Simulation summary

[r2SCAN ΔSCF on r2SCAN+rVV10 geometries] fluorinated (001)-oriented m-HfO2 slab with 7.6 bridge-bonded F atoms per nm², surface O atom (bonded to 2 Hf, and to Si of the adsorbate; 0.1 Å below the adsorbate-free surface's top heavy atom) beside reacted SiF4 (split into F3Si (on Hf and O) and F (on Hf)), at a coverage of 0.95/nm² (remark: its lab check passed, but had no case like this; one of several forms of this termination; the surface is metastable, as it has a lower form; other products may be lower): core-level O 1s binding energy (from the vacuum level of the adsorbate-free surface, calibrated to one measured line) = 538.13 eV, core-level O 1s binding-energy shift (relative to the substrate's own line) = 1.70 eV, initial-state part of the O 1s shift (relative to the substrate's own line) = 0.64 eV, final-state (screening) part of the O 1s shift (relative to the substrate's own line) = 1.06 eV
[DFT-LDA] Ba4Zr3O10 in the Ruddlesden-Popper structure, (001) film at +2% biaxial strain, space group Cmce, the ideal Ruddlesden-Popper cell's axes a ≤ b, single domain at 0 K and fixed strain (remark: not checked against measurements; its symmetry isn't settled): permittivity between fields of ±1 MV/cm (normal to the film) = 24.4, polarization induced by 1 MV/cm (normal to the film) = 2.07 μC/cm², energy density stored at 1 MV/cm (normal to the film) = 1.04 J/cm³
[r2SCAN ΔSCF] zinc-blende InP (F-43m), B on In's site next to interstitial H, charge +1, atom: P with 1 H at 1.42 Å and 3 In at 2.56 Å, 1.4 Å from the defect (remark: such values missed their lab check, which had only other elements; one k-point can split like atoms by about 0.3 eV): core-level P 2p binding-energy shift (relative to the perfect crystal) = 0.68 eV, initial-state part of the P 2p shift (relative to the perfect crystal) = 0.41 eV, final-state (screening) part of the P 2p shift (relative to the perfect crystal) = 0.27 eV
[B3LYP-D4/C-PCM] fourth transition state in the aqueous cleavage of the Si-N bond of Si(NH2)(OH)2-NH2 (a cluster model of silicon nitride) by two HF, 3 further explicit waters, etchant at 1 mol/L, its parts already together, associative path; at this point: Si-N breaks: Si-N distance (bond to the leaving group) = 2.932 Å, magnitude of the imaginary frequency = 121 cm-1